First-principles data

At the r2SCAN level, the Cl–H complex (Cl_O–H_i) in cuprite Cu2O (charge -2) (remark: such values missed their lab check, which had only other elements) shows an initial-state Cu 2p BE shift vs. pristine bulk (one atom, 1.1 Å from defect center) of -1.47 eV, an initial-state Cu 2p BE shift vs. pristine bulk (one atom, 1.5 Å from defect center) of -1.07 eV, an initial-state Cu 2p core-level binding-energy shift relative to the perfect crystal (single atom 2.8 Å from the defect center, lower value of the 2 inequivalent sites at that distance) of -1.34 eV, an initial-state ΔEB(Cu 2p) w.r.t. perfect crystal (one atom at r = 2.8 Å from defect center, higher-valued of 2 site types at this r) of -1.07 eV, an initial-state Cu 2p core-level binding-energy shift relative to the perfect crystal (single atom 2.9 Å from the defect center, lower value of the 2 inequivalent sites at that distance) of -1.34 eV and an initial-state ΔEB(Cu 2p) w.r.t. perfect crystal (one atom at r = 2.9 Å from defect center, higher-valued of 2 site types at this r) of -1.04 eV.